When rhombohedral CaGa3(BO3)4 in R32, No. 155 is calculated with hybrid DFT (HSE06), the calculated band-gap energy is 0.00 eV.